Calculated properties

D019 Mn3Ga (space group P63/mmc) by DFT (r2SCAN) -> μ₀M (noncollinearity allowed) 0.00 T, ΔE = E(FM) − E(lowest order, noncollinear included) 171 meV per magnetic atom
orthoferrite SmFeO3 (space group No. 62) by DFT (r2SCAN) (remark: 4f moments left out) -> μ₀M (noncollinearity allowed) 0.00 T, net magnetization per magnetic atom after relaxation of the spin directions 0.00 Bohr magnetons